Simulation summary

Compound; Space group; System; Functional; Remark; Result
beta-diarsenic tritelluride; -; -; r2SCAN+D4; -; "elongation of the equilibrium crystal shape 1; equilibrium morphology flatness 1.59; proportion of the equilibrium particle surface occupied by the dominant facet type 32 %; average surface energy of the equilibrium crystal shape 0.22 J/m^2; formation energy of a 5 nm nanoparticle 0.067 eV per atom; degree of sphericity of the equilibrium crystal habit 0.91"
Fe4Co5; I4/mmm; -; DFT-PBEsol; -; volume per atom 11 Å³ per atom
CsAgSn3; I4mm; -; DFT-r2SCAN; -; total magnetic moment per atom 0.0 Bohr magnetons per atom
Na2Au3Ga5; Cmc21; -; DFT-r2SCAN; -; "mass density 8.66 g/cc; decomposition energy ΔEd (compound minus competing phases) 15 meV/atom; energy of cohesion 2.96 eV per atom; electronic DOS g(EF) 0.33 per eV per atom"
ScMg2Cu; I4/mmm; -; DFT-r2SCAN; -; "mass density 3.34 g/cc; decomposition energy ΔEd (compound minus competing phases) 17 meV/atom; energy of cohesion 2.96 eV per atom; electronic DOS g(EF) 0.70 per eV per atom"
DyClF2; P21/m; -; DFT-HSE06; 4f levels left out; calculated min. direct gap 6.86 eV
Tm2Mg3Ru; P4/mmm; -; DFT-r2SCAN; 4f moments left out; total magnetic moment per atom 0.0 Bohr magnetons per atom
Ag3BiSe4; C2/m; -; DFT-r2SCAN; -; volume per atom 23 Å³ per atom
PrInO3; P63cm; (10-10) surface; DFT-r2SCAN; -; E_surf 1.1 J/m^2
HoRhO3; Pnma; -; DFT-r2SCAN; -; "mass density 9.33 g/cc; decomposition energy ΔEd (compound minus competing phases) -51 meV/atom"
Sc4O5; I4/m; (130) facet; DFT-r2SCAN; -; E_surf 1.1 J/m^2
vysotskite (PdS); P42/m; (121) surface; the study of adsorption in HSE06+D4 (starting from r2SCAN's structures); at this coverage; H* adsorption energy ΔE_ads (hybrid DFT, HSE06+D4) -0.49 eV
Cu5FeO8; F-43m; -; r2SCAN+U; -; formation energy from the elements -0.9 eV per atom
Sr3Co2O6; R-3c; -; r2SCAN+rVV10; -; "mass density 5.78 g/cc; decomposition energy ΔEd (compound minus competing phases) -13 meV/atom; energy of cohesion 5.35 eV per atom"
Li3SrMnN3; R-3; -; DFT-r2SCAN; -; "frequency shift per unit pressure of the highest Gamma-point phonon 6.34 cm⁻¹ per GPa; −∂ln ω/∂ln V of the highest-frequency phonon at Γ 0.69; Raman pressure coefficient ∂ω/∂p (highest-frequency Raman line) 6.34 cm⁻¹ per GPa; minimum Grüneisen parameter of zone-center modes above 50 cm⁻¹ 0.58; bulk modulus under hydrostatic pressure 86 GPa; ω_max(Γ) without LO-TO splitting 797 1/cm"
Rh3Bi2S2; C2/m; (001) facet; r2SCAN+rVV10; -; electron work function 4.6 eV
Ba2Sc2O5; Pbam; -; DFT-r2SCAN; -; "mass density 5.24 g/cc; decomposition energy ΔEd (compound minus competing phases) 18 meV/atom; energy of cohesion 6.35 eV per atom"
Zr3Mn4Ge4; Immm; (121) facet; DFT-r2SCAN; on (121), next to Mn and Zr; NH3 dissociated-state energy with the fragments next to each other (r2SCAN meta-GGA) -2.48 eV
ZnInAsSe; R3m; -; QSGW; -; calculated band gap Eg 1.5 eV
trigonal diyttrium dioxide sulfide; -; -; DFT-r2SCAN; -; high-frequency dielectric constant ε∞ (r2SCAN) 4.73
GeO; P212121; -; DFT-HSE06; -; "calculated min. direct gap 1.70 eV; calculated band-gap energy (incl. SOC) 1.67 eV"
TiCoNi2; Cmcm; -; DFT-r2SCAN; -; average energy of a set of vacancies 1.93 eV
WMoO6; Amm2; -; DFT-r2SCAN; -; "separation between the STH level and the top of the valence band 1.05 eV; self-trapping energy of the hole polaron 0.25 eV; O-site self-trapped hole (STH) level above the valence band edge 1.05 eV"
FeAlO3; R-3; -; r2SCAN+U; -; "modulus of elasticity in shear 118 GPa; Young's modulus 303 GPa"
Zn2Sn2As3P; C2; (100) facet; DFT-r2SCAN; -; E_surf 0.7 J/m^2
AlSiO3; P-31m; -; DFT-HSE06; -; calculated min. direct gap 7.25 eV
La2ZnTiO6; P21/c; -; DFT-r2SCAN; -; formation energy from the elements -3.3 eV per atom
Sc2AsS; R-3m; -; DFT-r2SCAN; -; "elongation of the equilibrium crystal shape 1; equilibrium morphology flatness 1.002; proportion of the equilibrium particle surface occupied by the dominant facet type 100 %; average surface energy of the equilibrium crystal shape 0.66 J/m^2; formation energy of a 5 nm nanoparticle -1.754 eV per atom; degree of sphericity of the equilibrium crystal habit 0.81"
wolframite-type scandium orthoniobate; -; gap: G0W0, wavelength: 589, thickness: 500; r2SCAN with independent particles and G0W0's gap, where absorption reaches 1 per μm; by direct transitions alone, 0.10 eV above the indirect gap; absorption onset (α = 1 μm⁻¹) 5.67 eV
Mg15Ga; P-6m2; -; DFT-r2SCAN; -; "modulus of elasticity in shear 23 GPa; Young's modulus 57 GPa"
scheelite-type barium molybdate(VI); I41/a; -; r2SCAN+U; -; "volumetric swelling on lithium uptake 2.6 %; average Li insertion potential vs. Li metal 1.27 V; energy of the Li-filled structure relative to competing phases 83 meV/atom; number of Li atoms inserted per formula unit 1; mean lithium binding energy at interstitial sites 1.27 eV"
Gd8Al7SiO24; P-1; -; DFT-r2SCAN; -; "modulus of elasticity in shear 122 GPa; Young's modulus 305 GPa"